DFT results

rev-vdW-DF2 run on Sc8TaSbS4 (Amm2) (remark: doubtful: it includes the strain energy of another functional's geometry) finished: mixing energy relative to Sc4SbS2 and Sc4TaS2 in the Cmcm structure = -4.096 meV/atom